[harmonic transition-state theory on optB88-vdW//rev-vdW-DF2] reaction Rh(EtCp)(cod)* → Rh(EtCp)* + cod* on Rh(211) precovered with 11.2 H per nm², 1.78 nm² cell, cod: 1,5-cyclooctadiene (remark: the same calculation in rev-vdW-DF2 missed its lab check on clean surfaces' barriers; an adsorbate's ring lies on the surface, and has nearly left its metal; the barrier may be too high, as the path starts above the reactants' lowest state; a lower path, on which other bonds change too, may exist; DFT didn't follow the whole path; may be too fast, as any rise to the separated fragments isn't counted): log10 of the forward rate constant in s⁻¹ (200 °C) = -3.5, log10 of the forward rate constant in s⁻¹ (300 °C) = -0.6, log10 of the forward rate constant in s⁻¹ (400 °C) = 1.4